Calculated properties

r2SCAN+rVV10//rev-vdW-DF2 run on an adlayer of C2H5 on Al-terminated D023-ZrAl3(110), 1.47 nm² cell (remark: not checked against measurements; the surface itself rearranges) finished: E_f per adsorbate at 8.2 nm⁻² (average, referenced to CH4(g) and H2(g)) = 1.55 eV